Calculated properties

Ag2Hf5Ta [P-4m2] by PET-MAD-S 1.6 (machine-learned potential) → volume 20 Å³/atom